Calculated properties

When hafnium germanate (HfGeO4) in Cmmm, #65 is calculated with LDA, the computed bandgap is 1.37 eV.